According to r²SCAN, O solute at the 52.2° asymmetric Σ75 (3 -4 0)/(2 -11 10) boundary in NiAl (CsCl structure) (lowest arrangement found, 1.63 solute atoms per nm²) (remark: not checked against measurements; the solute changed the boundary's structure; a lower structure may exist; may depend on the cell's size) has a segregation energy from its most stable site in bulk NiAl (negative if bound) (mean per solute atom) of -2.76 eV.